Simulation summary

formula, case, method, remark, core-level Ni 2p3/2 binding-energy shift (relative to the substrate's own line) [eV]
clean NiSi(010) slab (Miller indices referred to the Pnma cell with b shortest), "surface Ni atom (bonded to 4 Si, and to F of the adsorbate; 0.2 Å above the adsorbate-free surface's top heavy atom) beside reacted MoF6 (split into F4Mo (on Ni and Si) and 2 × F (on Si)), adsorbed at an areal density of 0.89/nm²", PBEsol ΔSCF on r2SCAN+rVV10 geometries, "its lab check passed, but had no case like this; the thin slab distorts; the surface is metastable, as it has a lower form; other products may be lower", -0.60